{"compound": "PdSe2", "space_group": "Pa-3", "system": "(010) surface, 6.3 Å film", "method": "LDA", "mean NN distance [Å]": 2.452, "slab thickness between the outermost nuclei [Å]": 4.590, "shortest interatomic distance [Å]": 2.432}
{"compound": "Si6Sn5Ge", "space_group": "P31m, #157", "method": "r2SCAN", "E_form [eV/atom]": 0.12}
{"compound": "MnCrAl2O4Cl4", "space_group": "Fmm2, #42", "system": "free-standing 2D crystal, 1 layer thick", "method": "r²SCAN+rVV10", "largest local spin magnetic moment μ_spin [μB]": 3.297}
{"compound": "TiNbSiGe", "space_group": "Cm", "system": "(010) surface, 7.2 Å film", "method": "r2SCAN", "electron work function [eV]": 4.20}
{"compound": "AlB2-type ZrB2", "system": "B_i^0 defect, B-rich case, periodic cell with 24 atoms", "method": "PET-MAD-S 1.6 (machine-learned potential)", "defect formation energy [eV]": 5.68}
{"compound": "monoclinic CoGe", "space_group": "C2/m, #12", "method": "PBEsol", "E_form [eV/atom]": -0.29}
{"compound": "ordered Ga0.5Al0.5N (11-20) surface", "space_group": "P3m1, #156", "system": "6.3 Å thick film", "method": "PBE", "conduction band minimum below the vacuum level [eV]": 3.66}
{"compound": "SiC", "space_group": "P63/mmc, #194", "system": "H_i^0 defect, 48-atom host supercell", "method": "PBEsol", "largest atomic shift in the host crystal [Å]": 0.192}
{"compound": "Y4Sb2S3", "space_group": "P-6m2", "method": "PBEsol", "E_form [eV/atom]": -1.57}
{"compound": "NiS (101) surface", "space_group": "P42/mmc, #131", "system": "11.4 Å thick film", "method": "PBEsol", "surface formation energy [J m-2]": 0.70}
{"compound": "CoAuAl3", "space_group": "P3m1", "system": "neutral Al vacancy (9-fold site), 30-atom cell, from the pure elements", "method": "PBE", "remark": "doubtful: it includes the strain energy of another functional's geometry", "defect formation energy [eV]": 2.08}
{"compound": "AgSe (110) surface", "space_group": "F-43m, #216", "system": "10.5 Å thick film", "method": "PW91", "electronic density of states near the Fermi level (within about 0.2 eV) [states/eV per atom]": 0.931}
{"compound": "NaMnAs", "space_group": "P4/nmm, #129", "system": "V_As^0 defect, 24-atom host supercell", "method": "PBEsol", "remark": "doubtful", "net spin magnetization integrated over the cell [μB]": 0.007, "largest local spin magnetic moment μ_spin [μB]": 3.393}
{"compound": "Al10As2Sb3P5", "space_group": "Pm, #6", "method": "mBJ", "electron effective mass m* [m₀]": 0.32}
{"compound": "TaWSi4", "space_group": "C2/m, #12", "method": "PET-MAD-S 1.6 (machine-learned potential)", "atomic volume [Å^3/atom]": 13.8}
{"compound": "C54 TiGe2 (010) surface", "space_group": "Fddd, #70", "system": "6.4 Å thick film", "method": "vdW-DF2", "electronic density of states near the Fermi level (within about 0.2 eV) [states/eV per atom]": 0.544}